Calculated properties

We ran HSE06+rVV10 on r2SCAN+rVV10 geometries on one Pt atom on free-standing monolayer 1H-MoS2 with two neighbouring empty S columns (where it lands, in a periodic sheet of 77 atoms) and found that its HOMO energy relative to the vacuum level on the atom's side is -6.06 eV and its LUMO energy relative to the vacuum level on the atom's side is -4.97 eV.
When one antimony atom on an unsupported 1H-phase MoTe₂ monolayer with one tellurium vacancy on the upper side (where it lands from above, in a periodic sheet of 62 atoms) is calculated with r2SCAN+rVV10, the HOMO energy relative to the vacuum level on the atom's side is -5.10 eV and the LUMO energy relative to the vacuum level on the atom's side is -4.89 eV.
We ran HSE06+rVV10 on r2SCAN+rVV10 geometries on one K atom on free-standing monolayer 1T-PtS2 with one S vacancy in the upper face (where it lands from above, in a periodic sheet of 47 atoms) and found that its HOMO energy relative to the vacuum level on the atom's side is -5.02 eV and its LUMO energy relative to the vacuum level on the atom's side is -3.98 eV.
When one Cu atom on free-standing monolayer 1H-MoS₂ with one S vacancy in the top face, under 4% biaxial tensile strain (where it lands from above, in a periodic sheet of 80 atoms) is calculated with HSE06+rVV10 on r2SCAN+rVV10 geometries, the HOMO energy relative to the vacuum level on the atom's side is -5.98 eV and the LUMO energy relative to the vacuum level on the atom's side is -5.05 eV.
We ran r2SCAN+rVV10 on Pb (single atom) / free-standing pristine 1L GaS (where it lands, in a periodic sheet of 64 atoms) and found that its HOMO energy relative to the vacuum level on the atom's side is -4.21 eV and its LUMO energy relative to the vacuum level on the atom's side is -3.72 eV.
When single Ta atom on free-standing monolayer 1H-WS₂ with one S of the top layer substituted by O (where it lands from above, in a periodic sheet of 81 atoms) is calculated with HSE06+rVV10 on r2SCAN+rVV10 geometries, the HOMO energy relative to the vacuum level on the atom's side is -4.54 eV and the LUMO energy relative to the vacuum level on the atom's side is -3.78 eV.
We ran r2SCAN+rVV10 on Y adatom on a free-standing 1T-PtS₂ monolayer containing a single top-layer S vacancy (where it lands from above, in a periodic sheet of 47 atoms) and found that its HOMO energy relative to the vacuum level on the atom's side is -5.38 eV and its LUMO energy relative to the vacuum level on the atom's side is -5.21 eV.
When Ru adatom on suspended single-layer 1H-MoS₂ with a single Re_Mo substitution (where it lands, in a periodic sheet of 81 atoms) is calculated with r2SCAN+rVV10, the HOMO energy relative to the vacuum level on the atom's side is -5.04 eV and the LUMO energy relative to the vacuum level on the atom's side is -4.61 eV.
We ran r2SCAN+rVV10 on one Al atom on free-standing monolayer 1H-MoS2 with two S vacancies, one in each face and as close as they can be, at 6% biaxial tension (where it lands, in a periodic sheet of 79 atoms) and found that its HOMO energy relative to the vacuum level on the atom's side is -5.69 eV and its LUMO energy relative to the vacuum level on the atom's side is -5.44 eV.
We ran r2SCAN+rVV10 on one V atom on unsupported monolayer h-BN with one missing B atom (where it lands, in a periodic sheet of 71 atoms) and found that its HOMO energy relative to the vacuum level on the atom's side is -4.15 eV and its LUMO energy relative to the vacuum level on the atom's side is -3.25 eV.
When one Al atom on free-standing intact monolayer h-BN under 2% biaxial tension (where it lands, in a periodic sheet of 72 atoms) is calculated with r2SCAN+rVV10, the HOMO energy relative to the vacuum level on the atom's side is -3.21 eV and the LUMO energy relative to the vacuum level on the atom's side is -2.42 eV.
When single Pt atom on free-standing monolayer 1H-MoTe₂ with a single Mo vacancy (where it lands, in a periodic sheet of 62 atoms) is calculated with HSE06+rVV10 on r2SCAN+rVV10 geometries, the HOMO energy relative to the vacuum level on the atom's side is -5.07 eV and the LUMO energy relative to the vacuum level on the atom's side is -4.08 eV.
We ran r2SCAN+rVV10 on lone aluminum atom on a free-standing one-layer 1H-WSe₂ membrane with a top-side Se vacancy dimer (where it lands from above, in a periodic sheet of 79 atoms) and found that its HOMO energy relative to the vacuum level on the atom's side is -5.12 eV and its LUMO energy relative to the vacuum level on the atom's side is -4.53 eV.
When one Ta atom on free-standing monolayer 1T-SnS2 with two S vacancies, one in each face and as close as they can be (where it lands, in a periodic sheet of 46 atoms) is calculated with r2SCAN+rVV10, the HOMO energy relative to the vacuum level on the atom's side is -5.62 eV and the LUMO energy relative to the vacuum level on the atom's side is -5.26 eV.
When free-standing monolayer 1H-WS2 with two neighbouring S vacancies in the upper face (in a periodic sheet of 79 atoms) is calculated with HSE06+rVV10 on r2SCAN+rVV10 geometries, the highest filled level relative to the vacuum (upper face) is -6.15 eV and the lowest empty level relative to the vacuum (upper face) is -4.44 eV.
We ran r2SCAN+rVV10 on one Hf atom on free-standing monolayer 1H-MoS2 with a vacancy of one Mo and all its six S neighbours (where it lands, in a periodic sheet of 74 atoms) and found that its HOMO energy relative to the vacuum level on the atom's side is -5.77 eV and its LUMO energy relative to the vacuum level on the atom's side is -5.63 eV.
When one Ag atom on free-standing monolayer 1T-ZrS2 with two S vacancies, one in each face and as close as they can be (where it lands, in a periodic sheet of 46 atoms) is calculated with HSE06+rVV10 on r2SCAN+rVV10 geometries, the HOMO energy relative to the vacuum level on the atom's side is -5.13 eV and the LUMO energy relative to the vacuum level on the atom's side is -4.84 eV.
When Co/h-BN (one Co atom, pristine unsupported monolayer) (where it lands, in a periodic sheet of 72 atoms) is calculated with r2SCAN+rVV10, the HOMO energy relative to the vacuum level on the atom's side is -3.98 eV and the LUMO energy relative to the vacuum level on the atom's side is -2.11 eV.
We ran r2SCAN+rVV10 on one Pd atom on free-standing monolayer h-BN with a single N vacancy (where it lands from above, in a periodic sheet of 71 atoms) and found that its HOMO energy relative to the vacuum level on the atom's side is -3.53 eV and its LUMO energy relative to the vacuum level on the atom's side is -2.42 eV.
We ran HSE06+rVV10 on r2SCAN+rVV10 geometries on Na adatom on a free-standing 1H-WSe₂ monolayer with two neighbouring V_Se2 column vacancies, top and bottom Se missing in each (where it lands, in a periodic sheet of 77 atoms) and found that its HOMO energy relative to the vacuum level on the atom's side is -4.91 eV and its LUMO energy relative to the vacuum level on the atom's side is -4.01 eV.
We ran r2SCAN+rVV10 on free-standing pristine monolayer GaSe and found that its highest occupied eigenvalue aligned to the vacuum level is -6.15 eV and its bottom empty electronic level, measured from the vacuum level is -3.47 eV.
We ran r2SCAN+rVV10 on free-standing monolayer 1H-MoS₂ with a 21.8°, S-S-bonded 5-7 tilt boundary and one adsorbed Sn atom (where it lands, in a periodic sheet of 120 atoms) (remark: the cell has a second, opposite boundary; the spin state depends on the k-mesh) and found that its HOMO energy relative to the vacuum level on the atom's side is -5.21 eV and its LUMO energy relative to the vacuum level on the atom's side is -5.14 eV.
When one Zr atom on free-standing monolayer 1T-PtSe2 with one Se vacancy in the upper face (where it lands from above, in a periodic sheet of 47 atoms) is calculated with r2SCAN+rVV10, the HOMO energy relative to the vacuum level on the atom's side is -5.49 eV and the LUMO energy relative to the vacuum level on the atom's side is -4.07 eV.
We ran HSE06+rVV10 on r2SCAN+rVV10 geometries on one K atom on free-standing monolayer 1H-MoS2 with two neighbouring S vacancies in the upper face (where it lands from above, in a periodic sheet of 79 atoms) and found that its HOMO energy relative to the vacuum level on the atom's side is -5.02 eV and its LUMO energy relative to the vacuum level on the atom's side is -4.05 eV.
When Rh adatom on a free-standing 1T-ZrS₂ monolayer containing a single top-layer S vacancy (where it lands from above, in a periodic sheet of 47 atoms) is calculated with HSE06+rVV10 on r2SCAN+rVV10 geometries, the HOMO energy relative to the vacuum level on the atom's side is -5.77 eV and the LUMO energy relative to the vacuum level on the atom's side is -5.03 eV.
We ran HSE06+rVV10 on r2SCAN+rVV10 geometries on single Sb atom on free-standing ML 1T-HfSe₂ with a top-bottom Se vacancy pair at the shortest possible separation (where it lands, in a periodic sheet of 46 atoms) (remark: the spin state depends on the k-mesh) and found that its HOMO energy relative to the vacuum level on the atom's side is -5.11 eV and its LUMO energy relative to the vacuum level on the atom's side is -4.79 eV.
When one Ti atom adsorbed on 2% biaxially tensile-strained free-standing pristine monolayer 1H-MoS₂ (where it lands, in a periodic sheet of 81 atoms) is calculated with r2SCAN+rVV10, the HOMO energy relative to the vacuum level on the atom's side is -4.25 eV and the LUMO energy relative to the vacuum level on the atom's side is -4.13 eV.
When single Au atom on free-standing ML 1T-ZrS₂ with a top-bottom S vacancy pair at the shortest possible separation (where it lands, in a periodic sheet of 46 atoms) is calculated with r2SCAN+rVV10, the HOMO energy relative to the vacuum level on the atom's side is -5.16 eV and the LUMO energy relative to the vacuum level on the atom's side is -5.05 eV.
When Mg adatom on a free-standing 1T-SnS₂ monolayer containing a single top-layer S vacancy (where it lands from above, in a periodic sheet of 47 atoms) is calculated with HSE06+rVV10 on r2SCAN+rVV10 geometries, the HOMO energy relative to the vacuum level on the atom's side is -5.87 eV and the LUMO energy relative to the vacuum level on the atom's side is -4.51 eV.
We ran HSE06+rVV10 on r2SCAN+rVV10 geometries on one Re atom on free-standing monolayer 1H-WS2 with one S vacancy in the upper face (where it lands from above, in a periodic sheet of 80 atoms) and found that its HOMO energy relative to the vacuum level on the atom's side is -5.86 eV and its LUMO energy relative to the vacuum level on the atom's side is -3.68 eV.
We ran r2SCAN+rVV10 on single tungsten adatom on suspended monolayer MoSe₂ (1H polytype) without defects (where it lands, in a periodic sheet of 81 atoms) and found that its HOMO energy relative to the vacuum level on the atom's side is -4.73 eV and its LUMO energy relative to the vacuum level on the atom's side is -4.10 eV.
We ran r2SCAN+rVV10 on one Cu atom on free-standing single-layer h-BN with a tetravacancy (one N and its three neighbours) where O replaces each of the 6 rim atoms (where it lands, in a periodic sheet of 68 atoms) and found that its HOMO energy relative to the vacuum level on the atom's side is -3.58 eV and its LUMO energy relative to the vacuum level on the atom's side is -2.08 eV.